Computed values

HSE predicts that a defect pair of interstitial H and interstitial H (Hᵢ–Hᵢ) in beta-Si₃N₄ (charge -1, spin 1/2, about Cs symmetry, nucleus: N with 3 Si at 1.71 to 1.75 Å, 1.75 Å from the atom with the most spin, mean of 2 alike, the lower in isotropic coupling's size of 2 such) (remark: this charge is never the stable one) has an isotropic ¹⁴N hyperfine coupling a of 11.3 MHz, an axial ¹⁴N hyperfine coupling b (A∥ = a + 2b) of 1.18 MHz, a quadrupole coupling eQVzz/h of ¹⁴N of -2.34 MHz, a field-gradient asymmetry η of 0.10, a net spin on the atom (in its Voronoi cell) of 0.039 electrons and a net s spin on the atom (in its PAW sphere) of 0.003 electrons.

r2SCAN on HSE06 geometries predicts that B replacing Si (BSi) in orthorhombic N2 O1 Si2 [Cmc2₁, orthorhombic] (charge 0, spin 1/2, about C1 symmetry, nucleus: N with 1 B at 1.70 Å and 2 Si at 1.79 to 1.81 Å, with the most spin) (remark: in a test radical the isotropic part was over 25% off the all-electron value) has an isotropic ¹⁴N hyperfine coupling a of 47.1 MHz and an axial ¹⁴N hyperfine coupling b (A∥ = a + 2b) of 34.3 MHz.

PBEsol on HSE06 geometries gives a nitrogen–gallium divacancy (VN–VGa) in hexagonal GaN (charge +3, spin 3/2, about Cs symmetry, nucleus: N with 3 Ga at 1.93 to 1.94 Å, with the most spin, mean of 3 alike) (remark: a state with opposed spins is lower; the ground state is unsure) an isotropic ¹⁴N hyperfine coupling a of 7.76 MHz, an axial ¹⁴N hyperfine coupling b (A∥ = a + 2b) of 10.1 MHz, a quadrupole coupling eQVzz/h of ¹⁴N of 2.84 MHz and a net spin on the atom (in its Voronoi cell) of 0.693 electrons.

r2SCAN on HSE06 geometries predicts that N replacing O (NO) in baddeleyite-type HfO₂ (charge +2, spin 1/2, on the O site with 3 Hf at a mean 2.08 Å, about C1 symmetry, nucleus: N with 1 O at 1.39 Å and 2 Hf at 2.14 to 2.24 Å, part of the defect and with the most spin) (remark: in a test radical the isotropic part was over 25% off the all-electron value) has an isotropic ¹⁴N hyperfine coupling a of 59.0 MHz and an axial ¹⁴N hyperfine coupling b (A∥ = a + 2b) of 40.6 MHz.

r2SCAN on HSE06 geometries predicts that a vacancy of Al next to a vacancy of N in wurtzite AlN [P63mc] (charge +1, spin 1/2, about C1 symmetry, nucleus: N with 3 Al at 1.86 to 1.88 Å, with the most spin) (remark: in a test radical the isotropic part was over 25% off the all-electron value) has an isotropic ¹⁴N hyperfine coupling a of 50.6 MHz and an axial ¹⁴N hyperfine coupling b (A∥ = a + 2b) of 34.9 MHz.

r2SCAN on HSE06 geometries gives a defect pair of N replacing O and As replacing Si (NO–AsSi) in quartz (SiO₂) [P3₂21, trigonal] (charge -1, spin 1/2, about C1 symmetry, nucleus: N with 1 Si at 1.64 Å and 1 As at 1.70 Å, part of the defect, 1.7 Å from the atom with the most spin) (remark: this charge is never the stable one; in a test radical the isotropic part was over 25% off the all-electron value) an isotropic ¹⁴N hyperfine coupling a of 11.4 MHz and an axial ¹⁴N hyperfine coupling b (A∥ = a + 2b) of 6.32 MHz.

r2SCAN on HSE06 geometries predicts that a vacancy of B next to interstitial H in h-BN [P63/mmc] (at the measured lattice, charge -1, spin 1/2, about C2v symmetry, nucleus: N with 2 B at 1.39 to 1.41 Å, with the most spin, mean of 2 alike) (remark: in a test radical the isotropic part was over 25% off the all-electron value) has an isotropic ¹⁴N hyperfine coupling a of 85.4 MHz and an axial ¹⁴N hyperfine coupling b (A∥ = a + 2b) of 22.0 MHz.

HSE gives a defect pair of N replacing O and F replacing O (NO–FO) in monoclinic Ga₂O₃ (charge +1, spin 1/2, on the O site with 3 Ga at a mean 1.91 Å and the O site with 3 Ga at a mean 1.87 Å, about C1 symmetry, nucleus: N with 3 Ga at 1.89 to 1.93 Å, part of the defect and with the most spin) an isotropic ¹⁴N hyperfine coupling a of 34.1 MHz, an axial ¹⁴N hyperfine coupling b (A∥ = a + 2b) of 41.6 MHz, a quadrupole coupling eQVzz/h of ¹⁴N of 4.15 MHz, a field-gradient asymmetry η of 0.17, a net spin on the atom (in its Voronoi cell) of 0.887 electrons and a net s spin on the atom (in its PAW sphere) of 0.023 electrons.

HSE predicts that a defect pair of N replacing O and N replacing O (NO–NO) in wurtzite ZnO (charge +1, spin 1/2, about C1 symmetry, nucleus: N with 1 N at 1.18 Å and 2 Zn at 2.10 to 2.11 Å, part of the defect, 1.18 Å from the atom with the most spin) (remark: this charge is never the stable one) has an isotropic ¹⁴N hyperfine coupling a of 5.46 MHz, an axial ¹⁴N hyperfine coupling b (A∥ = a + 2b) of 21.2 MHz, a quadrupole coupling eQVzz/h of ¹⁴N of 4.97 MHz, a field-gradient asymmetry η of 0.06, a net spin on the atom (in its Voronoi cell) of 0.352 electrons and a net s spin on the atom (in its PAW sphere) of 0.006 electrons.

r2SCAN on HSE06 geometries predicts that a defect pair of Sn at a substitutional site and N at a substitutional site (SnSi–NSi) in c-Si (charge 0, spin 1/2, about C3v symmetry, nucleus: N with 3 Si at 1.86 to 1.87 Å, part of the defect, 2.84 Å from the atom with the most spin) (remark: in a test radical the isotropic part was over 25% off the all-electron value) has an isotropic ¹⁴N hyperfine coupling a of 84.0 MHz and an axial ¹⁴N hyperfine coupling b (A∥ = a + 2b) of 3.68 MHz.